* amorphous HfO2 surface bearing 6.7 OH groups per nm², H2O adsorbed on a full inhibitor layer of iodoethane (bound by EtI → C2H5* + I*; 1.7 per nm²), surface cell area 1.19 nm²: r²SCAN+rVV10 (remark: this method missed its lab check on layers' densities and losses; one patch of a glass that a learned potential made) ΔE_ads for the molecularly adsorbed state (negative = stable) -0.87 eV
* bare TiN(100), dicarbonyl(methylcyclopentadienyl)(nitrosyl)molybdenum adsorbed on a full inhibitor layer of aniline (bound by aniline → C6H6N* + ½ H2; 4.5 per nm²), 1.78 nm² cell: r²SCAN+rVV10 (remark: not checked against measurements; its electronic state is in doubt) ΔE_ads for the molecularly adsorbed state (negative = stable) -0.52 eV